| crystal | case | method | remark | free-surface minus interface segregation energy per solute atom (Rice-Wang, negative = embrittling), with the solute on the Si3N4 fracture surface [eV] | change in interfacial work of separation ΔW_sep per area, solute on the Si3N4 side after fracture [J m⁻²] |
|---|---|---|---|---|---|
| V at the Cu/β-Si3N4 coincidence phase boundary, (111) plane of Cu against (0001) plane of β-Si3N4 | 0.50 nm² of interface per solute atom, surface cell ratio 9:1, relative rotation 0°, residual Si3N4 strain -0.3% / -0.3% | r2SCAN | this method missed its lab check; an idealized interface, with no sites tried inside the Si3N4; the fracture surfaces are metastable; the conductor would break within itself first; includes a transfer of charge that parted faces wouldn't have | -0.86 | -0.28 |